Simulation summary

Y2In2GaN5 [R-3m] by r2SCAN meta-GGA -> conduction-band effective mass 0.17 mₑ
triclinic HgIn$_{2}$SeTe$_{3}$ [No. 1] by optPBE-vdW -> conduction-band effective mass 0.06 mₑ
rhombohedral KLaSTe [No. 160] by r2SCAN meta-GGA -> conduction-band effective mass 0.67 mₑ
tetragonal Sr$_{2}$OPo [No. 129] by DFT (PBEsol) -> conduction-band effective mass 0.31 mₑ
orthorhombic B$_{6}$NP$_{5}$ [No. 25] by v2-sregTM -> conduction-band effective mass 0.38 mₑ
GeHfO3 [R3m] by DFT-LDA -> conduction-band effective mass 0.63 mₑ
Br4ICl3 [Imm2] by r²SCAN+D3(BJ) -> conduction-band effective mass 1.55 mₑ
Zn7SeS5Te [Cm] by PBEsol+D3(BJ) -> conduction-band effective mass 0.14 mₑ
tetragonal Pb$_{2}$InO$_{3}$F [No. 129] by r2SCAN meta-GGA -> conduction-band effective mass 0.53 mₑ
tetragonal AgCu$_{2}$VSe$_{4}$ [No. 111] by r2SCAN meta-GGA (remark: doubtful) -> conduction-band effective mass 2.03 mₑ
rhombohedral Pb$_{3}$Bi$_{2}$S$_{6}$ [No. 166] by r²SCAN+rVV10 -> conduction-band effective mass 0.27 mₑ
Ga3BP4 [R3m] by DFT (PBEsol) -> conduction-band effective mass 0.25 mₑ